First-principles data

diamond cubic Si (Fd-3m), As on Si's site next to a vacancy of Si, charge 0, spin 1/2, about Cs symmetry, nucleus: Si with 3 Si at 2.36 to 2.49 Å, 3.66 Å from the atom with the most spin, mean of 2 alike
functional: HSE06 hybrid DFT
remark: the isotropic part lacks core polarization
A_iso(²⁹Si): -27.8 MHz
²⁹Si anisotropic hyperfine parameter b (with A∥ = a + 2b): -1.87 MHz